First-principles data

formula, space group, system, method, remark, net moment [μB/atom]
monoclinic HfSe6TiV, Cm, "2D sheet, 2 layers", r2SCAN+D3(BJ), -, 0.14
TiMnCoGe, F-43m, "(110) surface, 6.1 Å film", rev-vdW-DF2, -, 0.45
monoclinic CsTe2Ti, C2/c, "(001) face, 11.8 Å film", r2SCAN, -, 0.25
monoclinic AgFe2S3, P21/c, -, r2SCAN, -, 0.79
orthorhombic CuGdO4Y, Cmcm, -, HISS, -, 1.01
AlCo2NiPt2, -, "slab cut parallel to the (010) plane, about 7 Å thick (on the ordered crystal's own axes)", HISS, -, 0.85
tetragonal CoCu2O2S2Sr2, I4/mmm, -, r2SCAN, "doubtful: the run may have ended in a false, metastable or unconverged electronic or spin state", 0.25
orthorhombic Co3GeNiSi, Pmn21, "(100) face, 5.5 Å film", PBEsol, -, 0.40
cubic CoGaMnPt, F-43m, "(110) face, 4.2 Å film", PBEsol, -, 1.25
CsCl-type CoSc, -, "(110) face, 13.0 Å film", PBEsol, -, 0.02
LaMn2GeSi, I4mm, -, HSE06, -, 1.51
rhombohedral Ca2CuO6Ru, R3, -, r2SCANh, doubtful, 0.10
tetragonal FeNiZn2, P4/mmm, "(110) face, 7.4 Å film", HSE06, -, 0.81
Fe2Ge, I4/mmm, "(110) surface, 10.8 Å film", r2SCAN, -, 1.74
monoclinic FeNiSe4, C2/m, -, r2SCAN, -, 0.26
cubic C2Fe7In, Fm-3m, -, r2SCAN, -, 1.78
NdSF, P4/nmm, "(100) surface, 5.8 Å film", PBEsol, -, 1.00
tetragonal Al8CoMn2Rh5, I4/mmm, -, r2SCAN, -, 0.33
cubic B12Ho, Fm-3m, "(001) face, 3.7 Å film", HSE06, -, 0.39
MgO4Os, -, "slab cut parallel to the (010) plane, about 13 Å thick ({110} on the underlying tetragonal axes), with Se for the outermost O", r2SCAN, -, 0.15
Zr2VS4Te2, Cm, "sheet, 2 layers", r2SCAN, -, 0.16
Ho2Fe6BC3, P-6m2, -, PBEsol, -, 0.76
monoclinic F4MnZn, P21/c, "(010) face, 7.2 Å film", LDA+U, not the ground state, 0.83
La2NiCuO6, R-3, "(11-20) surface, 5.4 Å film", PBEsol, -, 0.12
monoclinic Cr2NbSe6, C2/m, -, rev-vdW-DF2, -, 0.55
Pu4Se3S, Pm-3m, -, PBEsol, -, 2.84
orthorhombic AsFe5, Cmmm, "(010) face, 5.9 Å film", HSE12s, -, 2.61
trigonal Fe2MnNi, P3m1, "(11-20) face, 7.3 Å film", PBEsol, doubtful, 1.03
monoclinic Al2Ni5Pd6Pt3, C2, -, r2SCAN, doubtful, 0.32
tetragonal CoPd3, P4/mmm, "(110) face, 5.7 Å film", PBEsol, -, 0.75
LaO3V, -, "slab cut parallel to the (100) plane, about 8 Å thick, with Se for the outermost O", HSEsol, -, 0.40
hexagonal CsI3Ni, P63/mmc, "(10-10) face, 20.5 Å film", MS-PBEl, not the ground state, 0.40